r2SCAN run on C2 N3 Sc8 [C2/m], B_C, 1-in-4 replacement (remark: doubtful: the average over energy may be far from the value at the Fermi level itself, and can even change the other way) finished: electronic density of states near the Fermi level (within about 0.4 eV) = 0.487 states/eV per atom
r2SCAN run on Ga2 Pd1 Rh1 Sc4 [R3̄m], Y_Sc (next to 4 Ga, 3 Pd and 1 Rh), 1-in-16 replacement finished: electronic density of states near the Fermi level (within about 0.4 eV) = 0.575 states/eV per atom
PBEsol run on Cs1 S2 Yb1 [P6₃/mmc], Br_S, 1-in-16 replacement finished: electronic density of states near the Fermi level (within about 0.4 eV) = 3.374 states/eV per atom
r2SCAN run on AlB2-type PuB₂ [P6/mmm], C_B, 1-in-24 replacement (remark: not the ground state; doubtful: the cells may be in different spin or electronic states, so their differences needn't come from the stated change) finished: electronic density of states near the Fermi level (within about 0.4 eV) = 0.668 states/eV per atom, spin polarization ratio near the Fermi energy = 44.09 %, net μ_spin per cell = 48.13 Bohr magnetons, largest local magnetic moment (spin contribution) = 4.199 Bohr magnetons
r2SCAN run on Ga1 Mn1 [R3̄m], Ge_Ga (site 1 of 3), 1-in-13 replacement finished: electronic density of states near the Fermi level (within about 0.4 eV) = 0.541 states/eV per atom, spin polarization ratio near the Fermi energy = -29.34 %, net μ_spin per cell = 36.12 Bohr magnetons, largest local magnetic moment (spin contribution) = 3.280 Bohr magnetons
mBEEF run on Y4AuAl3 [P4/mmm] finished: electronic density of states near the Fermi level (within about 0.4 eV) = 0.488 states/eV per atom
PBEsol run on alpha-NbPd₃, Pt_Pd (site 1 of 2), 1-in-27 replacement finished: electronic density of states near the Fermi level (within about 0.4 eV) = 0.502 states/eV per atom
OFR2 run on Ni1 Si2 [Fm3̄m], Ti_Si, 1-in-16 replacement finished: electronic density of states near the Fermi level (within about 0.4 eV) = 0.303 states/eV per atom
PBEsol run on HfZrIr6B [F-43m] finished: electronic density of states near the Fermi level (within about 0.4 eV) = 0.372 states/eV per atom, excess enthalpy over a mechanical mixture of Fm3̄m Zr₂Ir₆B and Fm3̄m Hf₂Ir₆B = 0.370 meV per atom
HSE06 run on ScCoPdZn [F-43m], neutral Sc-on-Zn antisite, 32-atom cell finished: electronic density of states near the Fermi level (within about 0.4 eV) = 0.382 states/eV per atom
r2SCAN run on ordered Sn₀.₂Ge₀.₆Si₀.₂ [R3m], Ga_Sn (site 1 of 2), 1-in-6 replacement finished: electronic density of states near the Fermi level (within about 0.4 eV) = 0.092 states/eV per atom
TM run on Al1 Au3 Y2 Zn4 [P4̄m2], Ag_Zn (site 3 of 3), 1-in-16 replacement finished: electronic density of states near the Fermi level (within about 0.4 eV) = 0.477 states/eV per atom
HSE12s+SOC run on Sc2CS [P63/mmc] finished: electronic density of states near the Fermi level (within about 0.4 eV) = 0.014 states/eV per atom
HSE06 run on Mg1 S1 Sc3 [Pm3̄m], Fe_Mg, 1-in-8 replacement (remark: doubtful) finished: electronic density of states near the Fermi level (within about 0.4 eV) = 0.582 states/eV per atom
N12 run on Ca2 Ni1 Pd11 Ta2 [I4/mmm] finished: electronic density of states near the Fermi level (within about 0.4 eV) = 0.570 states/eV per atom, excess enthalpy over a mechanical mixture of P4/mmm CaTaPd₆ and P4/mmm CaTaNi₆ = 35.81 meV per atom
HISS run on W2MoReS8 [Imm2], Bi substituting for W, 1 in 4 finished: electronic density of states near the Fermi level (within about 0.4 eV) = 0.230 states/eV per atom
r2SCAN run on Al9 Ca1 Y2 [R3̄m], W_Ca, 1-in-4 replacement finished: electronic density of states near the Fermi level (within about 0.4 eV) = 0.452 states/eV per atom
HSE06 run on C2 Ti1 V2 [Immm] finished: electronic density of states near the Fermi level (within about 0.4 eV) = 0.295 states/eV per atom
r2SCAN+SOC run on Au1 Zn1 Zr2 [P4/mmm], neutral V_Zn, 32-atom simulation cell finished: electronic density of states near the Fermi level (within about 0.4 eV) = 0.948 states/eV per atom
HSE06 run on As2 Hf1 Ni2 [P3̄m1], neutral V_Hf, 30-atom simulation cell finished: electronic density of states near the Fermi level (within about 0.4 eV) = 0.394 states/eV per atom
LDA run on Ba1 Mg1 Pd1 Sr1 [R3m], neutral Pd_Sr, 28-atom simulation cell finished: electronic density of states near the Fermi level (within about 0.4 eV) = 0.601 states/eV per atom
r2SCAN+SOC run on B11 TiAg [P4/nmm], Ni substituting for Ag, 25% Ni finished: electronic density of states near the Fermi level (within about 0.4 eV) = 0.585 states/eV per atom
HSE06 run on Ag4 Ca1 Y3 [P4/mmm], neutral V_Y (site 3 of 3), 32-atom simulation cell finished: electronic density of states near the Fermi level (within about 0.4 eV) = 0.631 states/eV per atom
PBEsol run on C15 TiCo₂ finished: electronic density of states near the Fermi level (within about 0.4 eV) = 1.394 states/eV per atom
PBEsol run on Ge5Si2C [Pm], P substituting for Ge (site 3 of 5), 1 in 20 finished: electronic density of states near the Fermi level (within about 0.4 eV) = 0.165 states/eV per atom
PBEsol run on Ge2 Ni4 Pd1 Pt3 Ti2 [I4mm] (remark: doubtful: the average over energy may be far from the value at the Fermi level itself, and can even change the other way) finished: electronic density of states near the Fermi level (within about 0.4 eV) = 0.465 states/eV per atom
r2SCAN+SOC run on Ba1 Ge4 Rh6 [P6̄m2], neutral V_Rh (12-fold site), 33-atom simulation cell finished: electronic density of states near the Fermi level (within about 0.4 eV) = 0.390 states/eV per atom
HSE06 run on N1 Zn1 Zr6 [P1̄] finished: electronic density of states near the Fermi level (within about 0.4 eV) = 0.607 states/eV per atom
PBEsol run on Ag2 Pd9 Sn1 [P4/mmm], neutral V_Pd (site 3 of 4), 24-atom simulation cell finished: electronic density of states near the Fermi level (within about 0.4 eV) = 0.841 states/eV per atom
r2SCAN run on Al1 Au1 Cu14 [Amm2], neutral Au_Cu (site 2 of 7), 48-atom simulation cell finished: electronic density of states near the Fermi level (within about 0.4 eV) = 0.295 states/eV per atom
HSE06 run on alpha-Ti, La_Ti, 1-in-36 replacement finished: electronic density of states near the Fermi level (within about 0.4 eV) = 0.728 states/eV per atom
HSE12 run on YSc2Zn [P4/mmm], Ga substituting for Zn, 1 in 8 finished: electronic density of states near the Fermi level (within about 0.4 eV) = 0.701 states/eV per atom